Task: estimate the DD-RSH-CAM with spin-orbit coupling result for trigonal CsBe2I5 [P31m, #157].
Answer: calculated DD-RSH-CAM direct–fundamental gap difference E_g,dir − E_g 0.06 eV

Q: What does DFT (r2SCAN) give for InTiNb2O6 [P63/mcm]?
A: The ΔE_f is -2.45 eV per atom.

Task: estimate the r2SCAN+U result for the (150) face of orthorhombic K5CuO2(O2) [Cccm, #66].
Answer: surface energy per unit area 0.32 J m⁻²

Q: What does r2SCAN+rVV10 give for rhombohedral HfSBr [R3m, #160]?
A: The optical transmission window width above the lowest-energy plasmon is 1.03 eV, the width of the photon-energy range with indefinite permittivity is 0.33 eV, the C*_ab is 5, the L* is 59, the CIELAB red–green component is -3 and the b* value is -4.

Task: estimate the r2SCAN+rVV10 result for monoclinic Ag4Sn [P2_1/m, #11].
Answer: plasma frequency along the a axis 6.08 eV, Drude plasma frequency for E ∥ b 7.16 eV, ω_p,c 5.55 eV and largest principal value of the plasma frequency tensor 7.16 eV

Task: estimate the r2SCAN+rVV10 result for orthorhombic LiScO2(102) [Pnma, #62].
Answer: surface energy per unit area 1.37 J m⁻²

Q: What does DFT (r2SCAN) give for hexagonal Ca3InO2 [P6_3/mmc, #194]?
A: The net magnetization is 0.00 μB per atom.

Q: What does DFT (r2SCAN) give for monoclinic Sc5HfTi2N8 [P2/m, #10]?
A: The ΔE_f is -2.12 eV per atom.